DFT results

B3LYP-D4/C-PCM with no outer waters run on TiO(C2H3NO2)(OH)2²⁻ ion in water solution, distorted square pyramidal, singlet, ligand bound by 1 O on N and 1 carbonyl O; ligand, in any protonation state: acetohydroxamate finished: highest harmonic wavenumber = 3824 cm-1
B3LYP-D4/C-PCM with no outer waters run on [Cd(CH2N5)2(H2O)4] (solvent: water), distorted octahedral, singlet, ligand bound by 2 ring N; ligand, in any protonation state: 5-aminotetrazolate finished: highest harmonic wavenumber = 3806 cm-1
B3LYP-D4/C-PCM with no outer waters run on Mn(C3H2O4)(OH)(H2O)3⁻ (aq), trigonal bipyramidal, sextet, ligand bound by 1 carboxyl O; ligand, in any protonation state: malonate finished: highest harmonic wavenumber = 3832 cm-1
B3LYP-D4/C-PCM with no outer waters run on aqueous [Sc(C6H4O2)(OH)(H2O)3], distorted octahedral, singlet, ligand bound by 2 phenolic O; ligand, in any protonation state: catecholate finished: highest harmonic wavenumber = 3840 cm-1
B3LYP-D4/C-PCM with no outer waters run on [Ru(C6H18N4)(H2O)2]³⁺ in aqueous solution, octahedral, doublet, ligand bound by 4 amine N; ligand, in any protonation state: triethylenetetramine finished: highest harmonic wavenumber = 3802 cm-1